formula	symmetry	system	experiment	functional	formation energy [eV per atom]
orthorhombic LuAlO3	Pnma	-	-	HSE	-3.43
orthorhombic Li5NiO4	Aea2	-	-	r2SCAN+U	-1.77
orthorhombic FeSb2	Pnnm	without spin polarization	FeSb2 (Pnnm): formation enthalpy -15.1 kJ/mol (298 K)	r²SCAN	0.14
orthorhombic Hf2CoCuGe2	Pmc21	without spin polarization	-	r²SCAN	-0.57
orthorhombic Ti3C	Immm	-	-	r²SCAN	-0.48
Ba2ScSbO6	Fm-3m	-	-	r2SCAN+rVV10	-3.04
Heusler MgNi2In	-	-	-	GGA-PBEsol	-0.20
rhombohedral Mg5SeS4	R-3m	-	-	r²SCAN	-1.62
monoclinic La3Ge2Si2	C2/m	-	-	r²SCAN	-0.86
Ti3ZnC2 MAX phase	-	-	-	r²SCAN	-0.77
ZrSi2-type HfSi2	-	-	-	r²SCAN	-0.56
monoclinic Ga2Ge2O7	P21/c	-	-	r²SCAN	-1.86
zincblende GaP	-	-	formation enthalpy -0.5312 eV/atom (cubic, 298 K)	r²SCAN	-0.53
Ag2SnTeS2	Cmc21	-	-	r2SCAN+rVV10	-0.22
tetragonal ErNbSi	I4/mmm	-	-	r²SCAN	-0.69
hexagonal Lu3C2Bi	P63/mmc	-	-	r²SCAN	-0.62
cubic Li3Bi	-	-	formation enthalpy -224 kJ/mol (BiF3 type (D0_3), 298 K)	HSEsol	-0.65
KLi2Sb	Pmmn	-	-	r2SCAN+rVV10	-0.69
tetragonal In2TeS4	I4/m	-	-	r2SCAN+rVV10	-0.50
cubic KB6	Pm-3m	-	-	r²SCAN	-0.08
tetragonal Sr8Y4CuW3O24	I4/mmm	-	-	r2SCAN+U+rVV10	-3.04
triclinic Ag2CdSiTe3Se	P1	-	-	r²SCAN	-0.28
rhombohedral Mn2CrSbO6	R3	-	-	r2SCAN+U	-2.03
tetragonal CuAgAu2	P4/mmm	-	-	r²SCAN	-0.07